DFT results

- Bi2La(110) surface [No. 64], 6.9 Å film: PBEsol (remark: doubtful) mean density of states in a window of roughly ±0.2 eV centred on EF 0.417 states/eV per atom
- Ga2In2Se3Te [No. 156], manganese substituting for indium (MnIn) (site 1 of 2), 1 in 8: PW91 largest atomic spin magnetic moment 4.253 Bohr magnetons
- GaInCdO4 [No. 74]: PBE bulk modulus B0 137 GPa
- Ga3In5Se5S3 [No. 1], neutral selenium vacancy (VSe) (site 4 of 5), 32-atom cell, from the pure elements: PET-OMat-S+D3(BJ) (machine-learned potential) E_f 2.58 eV